Computed values

SiH overlayer on NiSi(111) with both Ni and Si exposed, surface cell area 1.16 nm² by optB88-vdW//rev-vdW-DF2 (remark: not checked against measurements) → average formation energy per adsorbed species at 0.9 per square nanometre, relative to SiH4 and H2 in the gas phase -0.86 eV, average formation energy per adsorbed species at 2.6 per square nanometre, relative to SiH4 and H2 in the gas phase -0.85 eV, average formation energy per adsorbed species at 7.8 per square nanometre, relative to SiH4 and H2 in the gas phase -0.38 eV, average formation energy per adsorbed species at 10.4 per square nanometre, relative to SiH4 and H2 in the gas phase -0.33 eV, average formation energy per adsorbed species at 12.1 per square nanometre, relative to SiH4 and H2 in the gas phase -0.22 eV
Zn-substituted wurtzite GaN, 6.25% on cation sites, with 2.08% of N sites vacant to compensate, no applied stress, one quasirandom Ga45Zn3N47 supercell, single-domain homogeneous reversal by way of the h-BN-type structure by PBEsol (remark: not checked against measurements) → polarization reversal barrier 421.2 meV per formula unit, energy difference between the reversed and initial states at fixed dopant positions 10.6 meV per formula unit
the reaction CpH* → (Cp)* + H* on Al/Ir-terminated IrAl(110) by rev-vdW-DF2 (remark: this method missed its lab check) → activation barrier relative to the adsorbed reactant 1.03 eV, transition-state energy relative to the gas-phase reactant -1.06 eV
noncentrosymmetric orthorhombic Pca2₁ polymorph of HfO2, +2% biaxially strained (001) film, homogeneous polarization reversal along the T-phase path by HSE06 on r2SCAN+rVV10 geometries (remark: the tetragonal structure is no minimum here, so the path may pass by others) → calculated band gap Eg (at the transition state) 6.35 eV
Ca-doped Al0.75Sc0.25N in the planar-constrained layered hexagonal phase (12.5% cation substitution, compensating vacancies at 4.17% of N sites), fully relaxed, single Al30Sc12Ca6N46 SQS by HSE06 on r2SCAN+rVV10 geometries (remark: not checked against measurements; an electronic state is unsure) → relative energy with respect to the wurtzite phase 85.3 meV per formula unit
α-Al2O3 in R-3c, No. 167, Ni substitutional on Al (NiAl), in the q = +1 charge state by r²SCAN → off-center displacement of Ni 0.10 Å
bare Cu(111), RuO4 adsorbed, 0.88 nm² cell by transition-state theory on optB88-vdW//r2SCAN+rVV10 (remark: not checked against measurements) → Arrhenius E_des for intact molecular desorption at 250 °C 2.63 eV, log10 of the first-order rate constant for molecular desorption in s⁻¹ at 150 °C -14.5, log10 of the first-order rate constant for molecular desorption in s⁻¹ at 250 °C -8.4, log10 of the first-order rate constant for molecular desorption in s⁻¹ at 350 °C -4.4, log10 of the first-order rate constant for molecular desorption in s⁻¹ at 450 °C -1.5
W at the Σ7 (0001) twist grain boundary in hcp Ru, one segregated atom for every 1.33 nm² of boundary by PBEsol (remark: the same calculation in r2SCAN missed its lab check) → energy change on moving the solute from a substitutional site in bulk Ru to the most stable segregation site -0.17 eV
gas-phase dissociative ionization e⁻ + TiMeCl → TiMe⁺ + Cl + 2 e⁻ by r2SCAN-D4//ωB97X-D3(BJ) (remark: not checked against measurements) → thermochemical threshold at 0 K 11.52 eV
the reaction Hacac* → acac* + H* on Si-terminated IrSi(011) (axes b < a < c), Hacac: acetylacetone (enol), acac: acetylacetonate by optB88-vdW//rev-vdW-DF2 (remark: not checked against measurements) → reaction energy relative to isolated adsorbed species, without coadsorbate interactions -0.38 eV
cyclic surface species [CCHCHCHCHCH] on the Si termination of Mo3Si(110) by r2SCAN+rVV10//rev-vdW-DF2 (remark: the same calculation in rev-vdW-DF2 missed its lab check) → ΔE_form (ref. CH4(g) and H2(g)) 7.03 eV
solid Al(C9H19N2)2Cl (C9H19N2 has SMILES CCC(=NC(C)C)[N-]C(C)C), 2 formula units per primitive cell of the C2/c molecular crystal by rev-vdW-DF2 (remark: this method missed its lab check on differences between like compounds; this functional's sublimation energies depend on the pseudopotentials) → energy of sublimation in the static-lattice approximation 135.5 kJ/mol, sublimation enthalpy at 298 K, estimated as the static lattice energy magnitude minus 2RT 130.5 kJ/mol, energy cost of breaking up the lattice into free molecules without geometry relaxation 140.4 kJ/mol, negative of the intramolecular strain energy in the crystal -4.9 kJ/mol